Task: estimate the GGA-PBEsol result for the band of the antisymmetric Si-H stretch of SiH3 bonded to Ge (2 modes per cell) at the reacting site after the step Si2H6(g) → SiH3* + SiH3* (at neighbouring atoms of two dimers in one row (bare Si and bare Ge)) on otherwise H-covered Si(001)-2×1 (2.4 nm² cell) (remark: not checked against measurements; the product may have lower forms; rough, from few k-points).
Answer: per-cell infrared absorption intensity summed over x and y in the surface plane 49 km/mol

Task: estimate the GGA-PBEsol result for the band of the O-H stretch of weakly hydrogen-bonded OH bonded to two Al (one mode per cell) at the reacting site after the step O-H* + HfI4 → O-HfI3* + HI on α-Al2O3(0001) (hydroxylated, bridging OH: 15.3 nm⁻²) (computational cell 1.4 nm² in area) (remark: not checked against measurements; the product may have lower forms; rough, from few k-points).
Answer: per-cell infrared absorption intensity summed over x and y in the surface plane 180 km/mol

Q: What does rev-vdW-DF2 give for the band of the antisymmetric Si-N stretch of NH bonded to two Si (mixed with the bend of NH bonded to two Si; one mode per cell) on amorphous Si3N4 with 4.3 F and 4.3 NH per nm² (computational cell 1.2 nm² in area) (remark: not checked against measurements; one small patch, and a learned potential made the glass)?
A: The IR band intensity per simulation cell (electric field along the surface normal) is 0.0 km/mol.

Task: estimate the rev-vdW-DF2 result for the band of the S-H stretch of SH bonded to Zn (the lower in wavenumber of 2 such; one mode per cell) on zincblende ZnS(110) surface with one H2S adsorbed per surface Zn atom and 1/3 of the molecules dissociated to SH + H (computational cell 1.2 nm² in area) (remark: not checked against measurements).
Answer: IR band intensity per simulation cell (electric field along the surface normal) 5.8 km/mol